Simulation summary

## YSc₂Ga₃N₆ (C2/m), lattice parameters set to YSc₂In₃N₆ values
DFT-PBE results
calculated band gap Eg: 0.00 eV

## ordered TiSi₀.₅Ge₀.₅ (Pmma), (100) biaxial strain, ε = +4.5%
PW91 results
electronic density of states near the Fermi level (within about 0.2 eV): 0.420 states/eV per atom
total energy per atom referenced to zero strain: 25.88 meV atom⁻¹
average in-plane stress (tensile positive): 5.260 GPa

## Au₂ZnHfS₄ (I-42m)
DFT (r2SCAN) results
conduction-band effective mass: 0.45 m0

## TaN (P6₃/mmc), (0001) biaxial strain, ε = -4.5%
optB88-vdW results
remark: without LO-TO splitting
maximum zone-center phonon frequency (no LO-TO splitting): 613 cm⁻¹